According to RPBE, S segregated to the coincidence interface between Mo(110) and TiN(001) (one solute atom per 0.84 nm², matched at 12:10 surface cells, rotated by 26.2°, TiN strained by -1.9% and -4.1%) (remark: not checked against measurements; an idealized interface, with no sites tried inside the TiN) has a minimum segregation energy over all sites, relative to a substitutional site in bulk Mo (negative if bound) of -3.12 eV.

At the rev-vdW-DF2 level, the reaction Ni(CH2CHCH2)2* → Ni(CH2CHCH2)(CH2CHCH)* + H* on Al/Ni-terminated NiAl(110) (remark: this method puts whole depositions too far uphill) shows a ΔrE for separately adsorbed species of -0.47 eV.

According to scalar-relativistic LDA, the Si–Ru pair (neutral atoms, isolated) (lowest electronic state found, relative to the separate atoms) (remark: not checked against measurements) has an energy relative to the separated atoms at R = 1.1 Å of 55.75 eV, an energy relative to the separated atoms at R = 1.2 Å of 32.36 eV, an energy relative to the separated atoms at R = 1.3 Å of 18.00 eV, an energy relative to the separated atoms at R = 1.4 Å of 9.023 eV, an energy relative to the separated atoms at R = 1.5 Å of 3.271 eV and an energy relative to the separated atoms at R = 1.6 Å of -0.554 eV.

At the PBEsol on rescaled r2SCAN geometries level, C in an interstitial position in Al2Cu (space group No. 140) (most stable site, C next to 4 Al, C taken from diamond) (remark: not checked against measurements) shows an E_sol (no ZPE) of 1.37 eV.

According to r2SCAN-D4//ωB97X-D3(BJ), gaseous Ta(O)Me (name: methyloxotantalum) (remark: not checked against measurements; lacks the spin-orbit correction) has a VDE (anion) of 1.17 eV.

At the r²SCAN level, GaN (space group No. 186) (wurtzite structure, under a constant hydrostatic tension of 2 GPa, in shear on (0001) along [1-100], other stresses relaxed, stress and strain counted from the hydrostatic state) shows a lowest Christoffel eigenvalue ρv² over all propagation directions at 31.5% shear strain of 17.4 GPa.

According to B2GP-PLYP-D3(BJ)//ωB97X-D3(BJ), gaseous Nb(OEt)4 (name: tetraethoxoniobium) (remark: not checked against measurements) has an ionization energy without geometry relaxation of 5.73 eV, an adiabatic IE of 4.54 eV, an adiabatic electron affinity of 0.53 eV and a VDE (anion) of 0.98 eV.

According to RPBE//r2SCAN+rVV10, the etch step *OH + *OH → *O + H2O(g) (H2O forming from OH and a neighbouring OH; once the site has reacted with 2 HBr) on bare α-Al2O3(0001) (1.37 nm² cell) (remark: not checked against measurements; the product is barely a minimum) has a desorption energy of the gas-phase product of 0.51 eV.